compound & symmetry & theory & ⟨m$_{h}$*⟩ [m0] \\
\hline
TlScS2 & R-3m & r²SCAN, averaged at 300 K, over all directions & 0.36 \\